Simulation summary

We ran DFT (PBEsol) on GdKSSe in No. 160 (on the lattice of KLaSSe) and found that its largest spin moment on one atom is 6.771 μB.
When Cu₄ZrHf₃ in No. 123 is calculated with WC (remark: doubtful), the largest spin moment on one atom is 0.195 μB.
When NiCs₃O₂ in No. 136 is calculated with HSE06 hybrid DFT, the largest spin moment on one atom is 0.950 μB.
When FeZnPb2O6 in R3 (+1.5% uniaxial strain along [0001]) is calculated with HSE06 hybrid DFT, the largest spin moment on one atom is 4.147 μB.
When AgTmTe₂ in No. 166 is calculated with HSEsol, the largest spin moment on one atom is 1.371 μB.
We ran HSE06 hybrid DFT on TiCsI₃ in No. 194 (+2% biaxial strain in the (10-10) plane) and found that its largest spin moment on one atom is 1.546 μB.
When Gd2OS2 in P21/c is calculated with PBE+U, the largest spin moment on one atom is 6.860 μB.
When MnNa₂F₆ in No. 162 (spins alternating (10-10) planes) is calculated with r2SCAN meta-GGA, the largest spin moment on one atom is 2.575 μB and the energy relative to the ferromagnetic start is -0.13 meV per Mn atom.
When Co2P2O7 in C2/m is calculated with HSE06 hybrid DFT, the largest spin moment on one atom is 2.766 μB.
When VAgS₂ in No. 160 (on the lattice of NaVS2) is calculated with SCAN, the largest spin moment on one atom is 1.850 μB.
We ran PBE+U on Cr₃NaO₆ in No. 9 and found that its largest spin moment on one atom is 2.930 μB.
When MnZnSc4Se8 in F-43m is calculated with DFT (PBEsol), the largest spin moment on one atom is 4.047 μB.
We ran DFT (PBEsol) on Ti₂CrTe₄ in No. 12 (spins up-up-down) and found that its largest spin moment on one atom is 2.851 μB, its energy relative to the parallel start is 32.82 meV per Cr atom, its density of states within about 0.4 eV of the Fermi level is 0.752 states/eV per atom and its spin polarisation near the Fermi level is 4.91 %.
When La6IrO12 in R-3 (+1% biaxial strain in the (0001) plane) is calculated with DFT (PBEsol), the largest spin moment on one atom is 1.529 μB, the median energy of the optical transitions is 6.006 eV, the energy relative to the unstrained cell is 1.978 meV/atom and the mean in-plane stress, positive in tension is 2.186 GPa.
We ran B1WC on Ta₂NiCl₁₂ in No. 2 (-3.6% uniaxial strain along [100]) and found that its largest spin moment on one atom is 1.578 μB.
When MnCaSb₂ in No. 129 (-1.5% biaxial strain in the (001) plane) is calculated with TASK, the largest spin moment on one atom is 4.289 μB.
When AlCr₃CoZnSe₈ in No. 160 is calculated with HSE06 hybrid DFT (remark: not the ground state), the largest spin moment on one atom is 3.163 μB.
When FeAg7 in I4/mmm is calculated with DFT (PBEsol), the largest spin moment on one atom is 2.995 μB.
When Ta2VSnSe8 in P3m1 is calculated with HSE06 hybrid DFT, the largest spin moment on one atom is 1.456 μB.
When BiNiTb in No. 216 is calculated with HSE06 hybrid DFT, the largest spin moment on one atom is 6.043 μB.
When MnMg₂Cl₆ in No. 12 (spins ferromagnetic) is calculated with DFT-LDA, the largest spin moment on one atom is 4.576 μB.
When ErAgTe2 in P-421m (at 2 GPa) is calculated with r2SCAN meta-GGA, the largest spin moment on one atom is 2.903 μB.
When ZnV₂CrN in No. 123 is calculated with PBEsol+SOC (remark: doubtful), the largest spin moment on one atom is 0.422 μB.
We ran r2SCAN meta-GGA on Fe₄BaO₇ in No. 176 (remark: not the ground state) and found that its largest spin moment on one atom is 4.107 μB.